Calculated properties

The (100) surface plane of tetragonal CaRh₂GaSi (space group #107) (8.2 Å thick) was studied in r²SCAN+D3(BJ), where its calculated band gap equals 0.0 eV.
Within HSE06 hybrid DFT, Si replacing As (SiAs) in B1 InAs (6.25% Si-doped) is found to have a DOS near EF (about ±0.4 eV) of 0.463 states/eV per atom.
orthorhombic YGe₂NbO₆ (space group #38) was studied in DFT (PBEsol), where its average electron effective mass equals 0.65 mₑ.
Si replacing As (SiAs) in hexagonal ordered BaAgAs₀.₅Sb₀.₅ (space group #187) (substitution level 1/4) was studied in HSE06 hybrid DFT, where its calculated widest band gap in the vicinity of the Fermi level equals 0.423 eV and its calculated energy of the lowest unoccupied state relative to the highest occupied state equals 0.000 eV.
The (100) surface plane of orthorhombic Ag₃AsS₄ (space group #31) (11.6 Å thick) was studied in HSE06 hybrid DFT, where its specific surface energy equals 0.2 J/m².
Within HISS, Ca replacing Ba (CaBa) (9-fold site) in tetragonal Ba₄Zr₃O₁₀ (space group #139) (substitution level 1/8) is found to have a calculated widest band gap in the vicinity of the Fermi level of 5.531 eV and a calculated energy of the lowest unoccupied state relative to the highest occupied state of 5.531 eV.
Within PET-MAD-S 1.6 (machine-learned potential), monoclinic ordered Hf₀.₇₅Ti₀.₂₅S₀.₅SeTe₀.₅ (space group #8) (remark: doubtful: it includes the strain energy of another functional's geometry) is found to have a formation energy of -1.4 eV atom⁻¹.
A neutral vacant Ca site (VCa) in tetragonal CaPdRuGe₂ (space group #119) (vs. pure elements, 25 atoms/cell) was studied in r2SCAN meta-GGA, where its energy of formation equals 3.3 eV.
The (101̄0) surface plane of hexagonal CeAgPb (space group #186) (4.2 Å thick) was studied in SCAN+rVV10, where its work function φ equals 4.3 eV.
anti-CdI2-type Ti2O (space group P-3m1) was studied in r2SCAN meta-GGA, where its DOS near EF (about ±0.4 eV) equals 0.359 states/eV per atom.
Within SevenNet-0 (machine-learned potential), tetragonal CsCuF₃ (space group #127) is found to have a formation energy of -2.0 eV atom⁻¹.
Within HSE06 hybrid DFT, a neutral vacant Sc site (VSc) in hexagonal Sc₃GaO (space group #194) (supercell of 30 atoms) is found to have a DOS near EF (about ±0.4 eV) of 0.583 states/eV per atom.